Calculated properties

At the r2SCAN level, GaIn₃ScN₅ [R3m] ((0001) plane strained biaxially by -0.75%) (remark: without LO-TO splitting) shows a highest zone-center phonon frequency of 694 cm⁻¹. According to PBEsol, AgCuHgSiS4 [I-4] (remark: without LO-TO splitting) has a highest zone-center phonon frequency of 490 cm⁻¹. At the PBEsol level, LuGe2NbO8 [I-4] (remark: without LO-TO splitting) shows a highest zone-center phonon frequency of 765 cm⁻¹. At the PET-OMat-S+D3(BJ) (machine-learned potential) level, stannite CdCu₂GeTe₄ (remark: without LO-TO splitting) shows a highest zone-center phonon frequency of 228 cm⁻¹.